RuSn2 (space group I4/mcm, tetragonal), As substitutional on Sn (As_{Sn}), 1 out of 16; DFT (PBEsol); density of states N(E) averaged over approximately EF ± 0.4 eV: 0.622 states/eV per atom
MAX-phase V2GaC, As substitutional on Ga (As_{Ga}), 1 out of 8; r²SCAN+rVV10; density of states N(E) averaged over approximately EF ± 0.4 eV: 0.574 states/eV per atom
Rh2Co3 (space group P-6m2); DFT-LDA; density of states N(E) averaged over approximately EF ± 0.4 eV: 1.294 states/eV per atom; spin polarization around the Fermi energy: -8.67 %; highest spin magnetic moment among all atomic sites: 1.639 μB
Fe3Pt4PdNi4 (space group Pm, monoclinic), neutral Pt-on-Ni antisite defect (Pt_{Ni}) (next to 4 Fe, 2 Ni, 2 Pd and 4 Pt), 24-atom supercell; DFT (PBEsol); density of states N(E) averaged over approximately EF ± 0.4 eV: 0.986 states/eV per atom; spin polarization around the Fermi energy: -51.17 %; total spin magnetic moment of the cell: 27.39 μB; highest spin magnetic moment among all atomic sites: 3.106 μB
Ti6Rh7Al16 (space group Fm-3m, cubic), neutral Al-site vacancy (V_{Al}) (9-fold site), 29-atom supercell; HSE06 hybrid DFT; density of states N(E) averaged over approximately EF ± 0.4 eV: 0.408 states/eV per atom
CuAuSn (space group I4/mmm), Li substituting for Au, 1 in 10; r²SCAN+D3(BJ)-ATM; density of states N(E) averaged over approximately EF ± 0.4 eV: 0.290 states/eV per atom
BaNiGe (space group Pnma, orthorhombic), In substitutional on Ge (In_{Ge}), 1 out of 8; r2SCAN meta-GGA; density of states N(E) averaged over approximately EF ± 0.4 eV: 0.585 states/eV per atom
LaScPd6 (space group P4/mmm), Au substituting for Pd (next to 8 Pd and 4 Sc), 1 in 24; DFT (PBEsol); density of states N(E) averaged over approximately EF ± 0.4 eV: 0.448 states/eV per atom
Ba2YCu4O8 (Y124), Co substitutional on Cu (Co_{Cu}) (site 1 of 2), with 12.5% cobalt; r²SCAN+rVV10 (remark: doubtful: the cells may be in different spin or electronic states, so their differences needn't come from the stated change); density of states N(E) averaged over approximately EF ± 0.4 eV: 0.152 states/eV per atom
corundum-type Ti2O3, Y substitutional on Ti (Y_{Ti}), 1 out of 16; r²SCAN+D3(BJ)-ATM; density of states N(E) averaged over approximately EF ± 0.4 eV: 0.454 states/eV per atom
Hf4Ti4C5 (space group R3m), Cl substituting for C (site 3 of 3), 1 in 10; TM; density of states N(E) averaged over approximately EF ± 0.4 eV: 0.433 states/eV per atom
Mg3ZrPt2 (space group Pmc21), neutral C interstitial, 24-atom cell; r²SCAN-L; density of states N(E) averaged over approximately EF ± 0.4 eV: 0.426 states/eV per atom
InPd2SbBi (space group C2/m, monoclinic); optB88-vdW; density of states N(E) averaged over approximately EF ± 0.4 eV: 0.390 states/eV per atom
Sc3PdGa5 (space group P-62m, hexagonal), Pb substitutional on Ga (Pb_{Ga}) (12-fold site), with 10% lead; DFT (PBEsol); density of states N(E) averaged over approximately EF ± 0.4 eV: 0.357 states/eV per atom
YPt2Zn (space group P4/mmm, tetragonal), neutral Pt-site vacancy (V_{Pt}), 32-atom supercell; r2SCAN meta-GGA; density of states N(E) averaged over approximately EF ± 0.4 eV: 0.269 states/eV per atom
NbCo4Al (space group F-43m, cubic), Ta substitutional on Nb (Ta_{Nb}), 1 out of 4; DFT-LDA; density of states N(E) averaged over approximately EF ± 0.4 eV: 1.192 states/eV per atom; total spin magnetic moment of the cell: 0.001 μB; highest spin magnetic moment among all atomic sites: 0.000 μB